Crystal & Space group & System & Functional & Mean outward shift of the defect site's first shell of neighbours [Å] & Largest shift of a host atom [Å] \\
\hline
rhombohedral AuPd & R-3m & neutral Pd$_\text{Au}$ defect, under -0.5% of biaxial strain in the (0001) plane ({111} on the underlying cubic axes), 32-atom cell & PBEsol & -0.016 & 0.020 \\